First-principles data

Q: What does DFT (PBEsol) give for KTcO3(001) (#11) (6.5 Å film)?
A: The calculated smallest direct gap is 1.042 eV.

Q: What does HSE06 hybrid DFT give for PrCuSb2 (#129)?
A: The density of states within about 0.2 eV of the Fermi level is 0.282 states/eV per atom, the spin polarisation near the Fermi level is 4.03 % and the largest spin moment on one atom is 2.004 μB.

Q: What does DFT (PBEsol) give for LaNiGe2(001) (#63) (4.2 Å film)?
A: The work function is 3.86 eV.

Q: What does r2SCAN-L give for a neutral B interstitial in Sc3Ir3BGe2 (P31m) (27-atom cell, from the pure elements) (remark: doubtful: it includes the strain energy of another functional's geometry)?
A: The formation energy is 0.68 eV.

Task: estimate the DFT (PBEsol) result for the (100) surface of Nb2Cu (P4/nmm) (8.1 Å film).
Answer: surface energy 2.49 J/m²

Task: estimate the r2SCAN meta-GGA result for CoPdNi3 (#8).
Answer: lattice constant a 8.420 Å, lattice constant b 2.554 Å, lattice constant c 6.208 Å, density 9.809 g/cm³, mean distance to the nearest neighbour 2.451 Å and β of the conventional cell 120.0 °

Task: estimate the vdW-DF2 result for YUO4 (#141).
Answer: largest spin moment on one atom 1.056 μB

Task: estimate the r2SCAN meta-GGA result for CrRu5Si4 (#123) (remark: not the ground state).
Answer: lattice constant a 2.914 Å, lattice constant c 14.80 Å, density 8.848 g/cm³, mean distance to the nearest neighbour 2.506 Å and shortest distance between two atoms 2.467 Å

Task: estimate the DFT-LDA result for cobalt diselenide (CoSe2) (#12).
Answer: density of states within about 0.2 eV of the Fermi level 0.369 states/eV per atom

Task: estimate the DFT (PBEsol) result for RhPt2Sn4 (R-3m) (remark: without LO-TO splitting).
Answer: highest zone-center phonon 201 cm⁻¹

Q: What does PET-OMAD-S (machine-learned potential) give for BaLaZn4 (#191)?
A: The bulk modulus is 41 GPa.

Q: What does HSEsol give for Y3PdAg2(110) (#123) (7.5 Å film)?
A: The work function is 3.23 eV.